formula  functional  remark  hole barrier [eV]  measured
Si₀.₇Zn₀.₃O₁.₇ on top of 4H-SiC  r2SCAN with hybrid band edges  a learned potential made the glass  3.063  -
crystalline Nb₃Mg gate on ZrO₂, interfacial oxygen 2 nm⁻²  r2SCAN with HSE06 band edges  a learned potential made the glass; doubtful  4.196  -
largely disordered Ca₃Pb gate on ZrO₂, interfacial oxygen 2 nm⁻²  r2SCAN with HSE06 band edges  a learned potential made the glass; doubtful  4.446  -
crystalline Hf3MoC4 on amorphous HfO2 with 7 O/nm² between them  r2SCAN with HSE06 band edges  a learned potential made the glass; doubtful  4.09  -
Sc₂O₃ on top of GaN  r2SCAN with hybrid band edges  a learned potential made the glass  1.067  the interface of GaN with Sc2O3: valence band offset = 0.8 eV (GaN's edge is the higher, pulsed laser deposited film, XPS)
amorphous Al0.8Lu0.2O1.5 on GaN  r2SCAN with hybrid band edges  a learned potential made the glass  1.322  -
crystalline Ti3HfN4 on amorphous ZrO2 with 4.5 O/nm² between them  r2SCAN with HSE06 band edges  a learned potential made the glass; doubtful  3.391  -
film of CoSn₂(110) on BiOF(001)  r2SCAN+rVV10 with HSE06 band edges  this method failed a lab check: a barrier's change between two metals on one substrate  3.63  -
SnY on amorphous ZrO2  r2SCAN with HSE06 band edges  a learned potential made the glass; doubtful  4.306  -
monolayer BiOBr on RuAl(110)  r2SCAN+rVV10 with HSE06 band edges  this method failed a lab check: a barrier's change between two contacts, against spectra  3.523  -
Nb₃Mn gate on HfO₂  r2SCAN with HSE06 band edges  a learned potential made the glass; doubtful  4.09  -
crystalline Mo₃AlN₄ gate on ZrO₂, interfacial oxygen 2 nm⁻²  r2SCAN with HSE06 band edges  a learned potential made the glass; doubtful  3.78  -
Zr₀.₉Al₀.₁O₁.₁₉N₀.₅₁ on top of GaN  r2SCAN with hybrid band edges  a learned potential made the glass  -0.025  -
crystalline HfTiC2 on amorphous ZrO2 with 2 O/nm² between them  r2SCAN with HSE06 band edges  a learned potential made the glass; doubtful  4.244  -
Si₀.₆Be₀.₄O₁.₆ on top of 4H-SiC  r2SCAN with hybrid band edges  a learned potential made the glass  3.64  -
crystalline Nb₃TaC₄ gate on HfO₂  r2SCAN with HSE06 band edges  a learned potential made the glass; doubtful  3.74  -